TS1 structure for attack of H₃PO₄ on ZrF₃-OZr(OH)₃ (a molecular model of ZrO₂) leading to Zr–O cleavage in water, 3 further explicit waters, etchant at 1 mol/L, a path on which the metal first binds the new group; at this point: Zr-O forms by ωB97M-V/SMD//B3LYP-D4 -> forming-bond Zr–O Wiberg index 0.06
second transition state of Zr-O bond breaking during aqueous etching of ZrO₂ with H₃PO₄ (modeled by the Zr(OH)₃-OZr(OH)₃ cluster), 4 further explicit waters, etchant at 1 mol/L, a path on which the metal first binds the new group; at this point: H transfer by ωB97M-V/SMD//B3LYP-D4 -> WBI of the Zr–O bond to the leaving group 0.30, IAO-derived charge of the zirconium center 1.75 e, intrinsic atomic orbital (IAO) charge of the departing oxygen -0.76 e